Simulation summary

cubic HgVAl₄Se₈ [F-43m, no. 216]
functional: PET-OMat-S (machine-learned potential)
Voigt–Reuss–Hill shear modulus: 24.89 GPa
isotropic Young's modulus in the Voigt–Reuss–Hill (VRH) scheme: 66.16 GPa
elastic tensor component C11: 81.82 GPa
elastic tensor component C12: 55.82 GPa
elastic tensor component C44: 38.39 GPa
Hill-averaged Poisson ratio: 0.329

Li7Cu2N3 [R-3m]
functional: PBE
Voigt–Reuss–Hill shear modulus: 41.08 GPa
isotropic Young's modulus in the Voigt–Reuss–Hill (VRH) scheme: 102.6 GPa
elastic tensor component C11: 114.8 GPa
elastic tensor component C12: 30.07 GPa
elastic tensor component C13: 21.46 GPa
elastic tensor component C33: 272.4 GPa